First-principles data

| compound | space group | case | functional | remark | highest zone-center phonon frequency [cm⁻¹] |
|---|---|---|---|---|---|
| HfZrTi2Se8 | Pmm2 | - | MACE-MPA-0 (machine-learned potential) | without LO-TO splitting | 186 |
| Cs3BrI2 | I4/mmm | (001) plane strained biaxially by -2.25% | DFT (PBEsol) | without LO-TO splitting | 83 |